Calculated properties

YbI2 in P-3m1 by r²SCAN+rVV10 => layer electron affinity 2.68 eV, layer thickness between outermost nuclei 3.59 Å, layer strain when freed 0.0 %, layer spacing in the crystal 6.98 Å, shortest contact between layers 4.25 Å
L12 LuAl3(100) slab, outermost layer 2 Al, subsurface LuAl by r²SCAN => work function 4.39 eV
wurtzite GaN, P atom occupying a N lattice site complexed with a P atom occupying a N lattice site by HSE06 => binding energy (positive if they attract) (P_N(+1) + P_N(+1) → P_N–P_N(+2)) 1.34 eV, binding energy (positive if they attract) (P_N(0) + P_N(0) → P_N–P_N(0)) -0.02 eV
CoMn4O8(100) slab in C2/m, outermost layer 2 O, subsurface 2 Mn by r²SCAN => work function 5.86 eV
GaIrS in Pmn21, (110) surface, ending in GaS over Ir by r²SCAN => surface energy 1.13 J/m²
Mg4NiO5(31-2) slab in C2/m, outermost layer Mg4NiO5, subsurface Mg4NiO5 by r²SCAN+U => surface energy 1.10 J/m²
SiP2 in Pbam by r²SCAN+rVV10 => exfoliation energy 18.5 meV/Å², exfoliation energy 53 meV/atom, exfoliation energy from a better stacking 19.4 meV/Å², layer ionisation energy 5.92 eV, layer electron affinity 4.17 eV
BiSbTe3 in P2/m, Bi-on-Sb antisite, at the chemical potential limit most favorable to the defect by r²SCAN+rVV10 with HSE06 band edges => formation energy with Fermi level at valence band top (charge +2) 0.97 eV, formation energy with Fermi level at valence band top (charge 0) -0.02 eV
Pb5ZrTi4O15 in Cmm2, N atom occupying an O lattice site, crystallographic site 8f, atomic coordinates (0.25, 0.35, 0.35) by r²SCAN with HSE06 band edges => emission width at 300 K (electron capture at charge 0) 0.58 eV
AgCuPSe4(001) slab in I-4, outermost layer a half-occupied layer of P, subsurface 2 Se by r²SCAN+rVV10 => mean surface energy 0.45 J/m², mean tensile surface stress averaged over directions 0.7 N/m
CuSiO3 in Pmma, (001) surface, ending in O (out of SiO) over Si (out of SiO) and 2 O, from the bulk band edges by HSE06 => ionization potential 8.17 eV
Cr5Al2C3(01-12) slab in R-3m, outermost layer Al, subsurface Cr, Cr, C and CrC by r²SCAN => outer atoms move out from slab middle (Al) -0.10 Å